Simulation summary

Calculations on monoclinic potassium calcium cobalt fluoride (K₂CaCoF₆) (P2/m, monoclinic) with HSE yield a maximum absolute local magnetic moment on Co (atomic-sphere integration) of 2.64 μB.

Calculations on monoclinic B1 F5 Ni1 (C2/c, monoclinic) with r2SCAN+U yield a bulk modulus B0 of 38 GPa.